First-principles data

Li2Hg(HF2)F4 [C2/m] was studied in r²SCAN, where its average electron effective mass equals 8.20 m₀. Within r²SCAN, MgAg4Zn8 [No. 25] is found to have a DOS at the Fermi level of 0.27 per eV per atom. Within r²SCAN, Ti4CoGa3 [No. 25] is found to have an atomic volume of 15 Å³ per atom. SrZr4N6 [No. 63] was studied in r2SCAN shifted to the HSE06 gap, where its RI (long-wavelength limit) equals 2.90, its ion-clamped dielectric constant equals 8.41, its refractive index at a wavelength of 589 nm equals 3.21, its static electronic birefringence equals 0.213, its Δn at 589 nm equals 0.345 and its direct optical absorption onset E_onset at 1 μm⁻¹ equals 1.55 eV. NaAlP2S6 [No. 43] was studied in r²SCAN, where its rigidity modulus equals 13.4 GPa, its Young's modulus of elasticity equals 33.6 GPa, its Poisson's coefficient ν equals 0.25, its mass density equals 2.14 g/cm³, its bulk modulus of elasticity equals 19.3 GPa and its universal anisotropy index A^U equals 2.3. Sr2ScOsO6 [No. 14] was studied in r²SCAN, where its Curie-Weiss temperature θ_CW equals -448 K. Within r²SCAN, Rb2Sr2TeO6 [C2/m] is found to have an average QTAIM charge of Rb of 0.85 e, an average QTAIM charge of Sr of 1.59 e, an average QTAIM charge of Te of 3.32 e and an average QTAIM charge of O of -1.37 e. Mg4RhPtSi2 [No. 187] was studied in r²SCAN, where its V_zz(Rh) equals 4.42 ×10²¹ V/m² and its quadrupole asymmetry parameter for rhodium equals 0.00. Within r2SCAN+rVV10, CaTiSe3 [P63/mmc] is found to have a product of resistivity and electron mean free path along the least favourable axis of 66.2 ×10⁻¹⁶ Ω m². Within r²SCAN, HfNiRhPt [No. 47] is found to have an ω_p of 4.19 eV, a root-mean-square Fermi velocity of 4.92 ×10⁵ m/s, an electrical resistivity times electron MFP of 15.6 ×10⁻¹⁶ Ω m², a minimum unscreened plasma frequency of 3.71 eV, a highest plasma frequency ω_p in any direction of 4.50 eV and an electrical resistivity times electron mean free path (ρ·λ) for transport along the best axis of 13.5 ×10⁻¹⁶ Ω m². Within r²SCAN, CaMg2Ga6 [No. 191] is found to have an interband imaginary permittivity ε″ at 0.5 eV of 62, an interband imaginary permittivity ε″ at 0.75 eV of 32, an interband imaginary permittivity ε″ at 1 eV of 19, an interband imaginary permittivity ε″ at 1.25 eV of 19, an interband imaginary permittivity ε″ at 1.5 eV of 16 and an interband imaginary permittivity ε″ at 2 eV of 31. YZr2Ru [Immm] was studied in r²SCAN, where its nearest-neighbour Zr–Ru distance equals 2.71 Å and its nearest-neighbour Y–Ru distance equals 3.06 Å.